La2Pt3AgSi4 (P-4m2) | HSE06 | bulk modulus 143 GPa
ordered W0.5Mo0.5Te2 (Cmm2), two-dimensional crystal, 3-layer slab | r2SCAN+rVV10 | cleavage energy 0.34 J/m2
SiBiTe3, neutral Te-on-Bi antisite in a sheet, 30-atom cell | PBEsol (remark: doubtful: the moment doesn't fit the electron count, so bands are partly filled on this k-mesh) | net spin moment of the cell 0.505 μB | largest spin moment on one atom 0.161 μB
K2TlVSe4(001) surface (I-42m), thickness t = 19.1 Å | HSE06 | theoretical smallest direct gap 1.869 eV
chalcopyrite copper indium sulfide, Lu(In) center, 1/8 substitution | HSE06 (remark: doubtful: it includes the strain energy of another functional's geometry) | substitution energy -2.86 eV
La2AuSi2 (C2/m) | HSE06 | density of states within about 0.4 eV of the Fermi level 0.500 states/eV per atom
Co3SiGe3 (Cm) | SG4 | density of states within about 0.4 eV of the Fermi level 0.811 states/eV per atom
Cu2CdGeS3Se(010) surface (Cm), thickness t = 11.7 Å | HSE06 | surface energy 0.49 J/m2
V8Mo4Cr (C2/m) | WC | density of states within about 0.4 eV of the Fermi level 1.064 states/eV per atom
Mg4PdAg2 (R-3m), v(Mg)^0 center (7-fold site), 28-atom simulation cell | r2SCAN | density of states within about 0.4 eV of the Fermi level 0.343 states/eV per atom
wakefieldite (yttrium orthovanadate), Ce(Y) center, 1/6 substitution | DD-PBE0 | theoretical widest gap near the Fermi level 3.432 eV | theoretical gap between filled and empty levels 1.738 eV | net spin moment of the cell 1 μB | largest spin moment on one atom 0.959 μB; vs measured: undoped YVO4 (I41/amd): band gap = 3.7 eV (phosphor host, Eu activated)
RbK2Cl3 (Immm) | PET-OMAD-S (machine-learned potential) | energy of formation -1.98 eV/atom
Y5Te, thin (110)-oriented layer, with a thickness of about 13 Å | vdW-DF-cx | density of states within about 0.2 eV of the Fermi level 1.268 states/eV per atom
RuFeP4 (P2/m) | PBEsol | energy of formation -0.68 eV/atom
Y9In3O2 (P-3m1), v(Y)^0 center (14-fold site), 28-atom supercell, referenced to the pure elements | SevenNet-0 (machine-learned potential) | defect formation energy 0.30 eV
Zr3Ir2NiZnAl2 (Cm), Ti substituting for Zr (site 1 of 2), 1 in 9 | MS-B86bl (remark: doubtful: it includes the strain energy of another functional's geometry) | substitution energy 0.41 eV
VFe4Au (F-43m), Va(Fe)^0 center, 24-atom supercell, referenced to the pure elements | r2SCAN (remark: doubtful) | defect formation energy 1.26 eV
CaZnAl(100) surface (Imm2), thickness t = 9.0 Å | r2SCAN | mean distance to the nearest neighbour 2.795 Å | distance between the film's outermost nuclei 7.143 Å | shortest distance between two atoms 2.624 Å
La6As2P3Se (P-1), H(i)^0 center, 36-atom simulation cell | r2SCAN+rVV10+SOC | density of states within about 0.4 eV of the Fermi level 0.182 states/eV per atom
Fe2NiW (P4/mmm) | WC | density of states within about 0.4 eV of the Fermi level 0.863 states/eV per atom | spin polarisation near the Fermi level -21.64 % | largest spin moment on one atom 0.957 μB
Ni2In3 intermetallic (P-3m1, #164), Er incorporated on the In sublattice (11-fold site), 1 in every 18 substituted | PBEsol | density of states within about 0.4 eV of the Fermi level 0.521 states/eV per atom | spin polarisation near the Fermi level -28.61 % | net spin moment of the cell 2.678 μB | largest spin moment on one atom 2.591 μB
Mg3La3Pd2In(10-10) surface (P-62m), thickness t = 13.0 Å | r2SCAN | mean distance to the nearest neighbour 2.885 Å | distance between the film's outermost nuclei 12.05 Å | shortest distance between two atoms 2.677 Å
CN (Pnnm), Se(N) center, 1/32 substitution | HSE06 | lattice constant a 3.955 Å | lattice constant b 5.343 Å | lattice constant c 2.374 Å | mean distance from the doped site to its 3 nearest neighbours 1.912 Å | change in volume per atom 3.369 %
LaZn2As2, thin (10-11)-oriented layer, slab thickness of about 10 Å, indexed in the ordered cell, Zn atoms nearest the surface replaced with Li | HSE06 | density of states within about 0.2 eV of the Fermi level 0.123 states/eV per atom
BaNi2SnSb (P4/nmm) | r2SCAN+rVV10 | volume 21.5 Å³/atom
WMoS2SeTe (P3m1), v(Mo)^0 center (next to 6 Te), 36-atom simulation cell | r2SCAN+rVV10 | mean outward shift of the defect site's first shell of neighbours -0.077 Å | largest shift of a host atom 0.110 Å
Sc2HfNiCu2Al3 (Amm2), (010) surface, 12.0 Å film | PBEsol | density of states within about 0.2 eV of the Fermi level 0.667 states/eV per atom
LaRhPF (P4/nmm) | r2SCAN | lattice constant a 3.924 Å | lattice constant c 8.769 Å
CrPd2Ag (P4/mmm) | r2SCAN | bulk modulus 141 GPa
Pb2TiNbO6 (Fm-3m) | HSE06 | density of states within about 0.4 eV of the Fermi level 0.227 states/eV per atom
Cu3AsS4 (P-43m), v(Cu)^0 center, 32-atom supercell, referenced to the pure elements | PBEsol | defect formation energy 0.89 eV
Ga2GeSe (I-42d) | PBEsol | energy of formation -0.27 eV/atom